DFT results

AlSrF₆ in #225 was studied in WC, where its calculated VBM–CBM gap equals 0.00 eV. PtMo₂Ta in #40 was studied in PET-MAD-S 1.6 (machine-learned potential) (remark: without LO-TO splitting), where its ω_max(Γ) equals 247 cm⁻¹. Within PET-OMAD-S (machine-learned potential), M'-lutetium tantalate in #13 (remark: doubtful: this method may have relaxed the cell to another structure than the given one; without LO-TO splitting) is found to have an ω_max(Γ) of 760 cm⁻¹. Within hybrid DFT (HSE06), SrNa₄P₂ in #166 (remark: without LO-TO splitting) is found to have an ω_max(Γ) of 261 cm⁻¹. MgZn₆Y₂ in #164 was studied in DFT (r2SCAN), where its average DOS within approximately ±0.2 eV of the Fermi level equals 0.649 states/eV per atom. Bi₄Sr₄Rb₃K in #107 (ε_biax = +2.4% in the (001) plane) was studied in optB88-vdW, where its calculated lowest direct band-gap energy E_dir equals 0.765 eV. Cu₂YCaGe₂ in #164 was studied in hybrid DFT (HSE06), where its calculated VBM–CBM gap equals 0.00 eV. Within TASK, MnFr₂I₂Cl₄ in #139 (+1% biaxial strain parallel to (001), zero out-of-plane strain) is found to have a calculated VBM–CBM gap of 0.00 eV. PtSn₂HfS₈ in #12 (+3% biaxial strain parallel to (100), zero out-of-plane strain) was studied in BEEF-vdW, where its E(ε) − E(0) equals 10.56 meV/atom and its average in-plane stress (tensile positive) equals 2.330 GPa. Si2GeSn in Cm (-1.5% uniaxial strain along [010], other dimensions held) was studied in PET-OMAD-S (machine-learned potential), where its E(ε) − E(0) equals 1.947 meV/atom and its applied uniaxial stress (σ > 0 for tension) equals -1.681 GPa. RbCu2AgTeSe in Cm was studied in hybrid DFT (HSE06), where its formation energy equals -0.51 eV per atom. Within hybrid DFT (HSE06), RuHf₂Si₂ in #71 is found to have an average DOS within approximately ±0.2 eV of the Fermi level of 0.393 states/eV per atom, a G_H of 112.6 GPa, a polycrystalline Young's modulus (Hill) of 282.8 GPa, a Poisson's ratio ν_H in the Hill approximation of 0.256, a longitudinal acoustic velocity (polycrystalline average) of 5.705 km/s and a polycrystalline shear wave velocity of 3.268 km/s. Ir₂ZrAs₂ in #139 was studied in DFT (PBEsol), where its formation energy equals -0.26 eV per atom. TiNbNi in Ima2 was studied in DFT (PBEsol), where its cell volume per atom equals 14.7 A^3/atom. Within DD-r2SCANH, GeBi₄Te₇ in #164 is found to have a calculated lowest direct band-gap energy E_dir of 0.906 eV. Measurements on it find a band gap of 0.22 eV (0 K). CaC₂N₂Se₂ in #15 ([010] axis strained uniaxially by +3.6%) was studied in optPBE-vdW, where its E(ε) − E(0) equals 2.285 meV/atom and its applied uniaxial stress (σ > 0 for tension) equals 1.083 GPa. CaLiBN₂ in #119 was studied in DFT (PBEsol), where its compression modulus equals 64 GPa. Al₇Ru in #2 was studied in DFT (r2SCAN), where its λ_ep equals 0.703 and its mean free path l_e of conduction electrons at 300 K equals 4.807 nm. Within hybrid DFT (HSE06), Sr₃OSe₂ in #164 is found to have a density of 4.700 g/cm³, an average distance from each atom to its closest neighbor of 2.910 angstrom, a cell parameter a of 4.148 angstrom, a c lattice constant of 10.36 angstrom and a mean bond length between the Se site and its 6 nearest neighbours of 3.056 angstrom. NbHfSc₂O in #123 was studied in AM05, where its average DOS within approximately ±0.2 eV of the Fermi level equals 0.764 states/eV per atom. Ag₂B₂TeS₂Se in #5 was studied in MGGAC, where its effective mass of electrons equals 0.36 m0. CdLi₂SiSe₃Te in #8 was studied in SevenNet-l3i5 (machine-learned potential), where its cell volume per atom equals 26.2 A^3/atom. Within MACE-MPA-0 (machine-learned potential), ordered ZnS₀.₅Se₀.₅ in #122 (ε_biax = -0.5% in the (110) plane) is found to have a cell volume per atom of 21.8 A^3/atom. Within DFT (r2SCAN), Ni₈VNb₃ in #71 (remark: doubtful: the cell and its end members may not have kept one structure) is found to have a mixing energy relative to NbNi₂ and VNi₂ in the I4/mmm structure of 11.14 meV/atom. Ca₄AsSeSCl in #119 ([100] axis strained uniaxially by -0.5%) was studied in hybrid DFT (HSE06), where its calculated lowest direct band-gap energy E_dir equals 2.261 eV. MnCrNb₂ in #225 (fixed Nb₂CrRu cell) was studied in DFT (r2SCAN) (remark: doubtful), where its average band velocity magnitude at E_F equals 4.813 10⁵ m/s. MoZnBa₂O₆ in #225 was studied in DFT (PBEsol), where its compression modulus equals 142 GPa. Within r2SCAN+D4, RbLi₂PSe₄ in #121 is found to have a cell volume per atom of 25.6 A^3/atom. Within PBEsol on HSE06 bands+SOC, MgCdTe2 in P-4m2 (remark: doubtful) is found to have a μ_h,ab (300 K) of 49.97 cm2/V·s, a 300 K hole mobility along the crystallographic c axis of 47.07 cm2/V·s, a ⟨μ_h⟩ in the strained plane (300 K) of 49.97 cm2/V·s and a 300 K hole mobility in the direction normal to the strained plane of 47.07 cm2/V·s. AlPd₃ in #140 was studied in WC, where its cell volume per atom equals 14.5 A^3/atom. Within PET-MAD-S 1.6 (machine-learned potential), RbKTl2Br3Cl in Pm is found to have a cell volume per atom of 37.1 A^3/atom. Within DFT (r2SCAN), RuMo₂ in #164 is found to have a formation energy of 0.19 eV per atom.